Computed values

a-In–Ga–Zn–O with cation ratio In:Ga:Zn = 2:3:1, Ga atom (bonded to 5 O; 3.41 Å from the defect) at interstitial H (charge -1; as H on metal; nearest metals Ga at 1.8 Å, In at 2.0 Å, Ga at 2.8 Å, Ga at 3.0 Å and Ga at 3.2 Å)
functional: DFT-r2SCAN
remark: such values missed their lab check; a learned potential made the glass; usually not the lowest form at this charge
quadrupole coupling C_Q of ⁷¹Ga: -11.1 MHz
field-gradient asymmetry η: 0.63

low-density amorphous structure of InGaZnO₄ at 4.75 grams per cubic centimetre, Ga atom (bonded to 4 O at 1.81 to 1.91 Å) (the higher in coupling of 2 such), defect-free, quenched sample 1
functional: r2SCAN with semicore states
remark: such values missed their lab check; a learned potential made the glass
quadrupole coupling C_Q of ⁷¹Ga: -19.1 MHz

amorphous In-Ga oxide (In:Ga = 1:1), Ga atom (bonded to 5 O; 3.00 Å from the defect) at an O vacancy (charge +2; the missing O was bonded to 2 In and 1 Ga; nearest metals In at 2.1 Å, In at 2.7 Å, Ga at 3.0 Å, Ga at 3.1 Å and Ga at 3.2 Å)
functional: DFT-r2SCAN
remark: such values missed their lab check; a learned potential made the glass; includes a lasting rearrangement of the glass
quadrupole coupling C_Q of ⁷¹Ga: 16.1 MHz
field-gradient asymmetry η: 0.34

glassy Ga₂O₃, Ga atom (bonded to 5 O; to 4 O without the defect; 2.80 Å from the defect) at interstitial H (charge +1; as a hydroxyl; nearest metals Ga at 2.4 Å, Ga at 2.5 Å, Ga at 2.5 Å, Ga at 2.7 Å and Ga at 2.8 Å)
functional: HSE06 on r2SCAN geometries
remark: such values missed their lab check; a learned potential made the glass; the sign means little, as η is near 1
quadrupole coupling C_Q of ⁷¹Ga: 13.4 MHz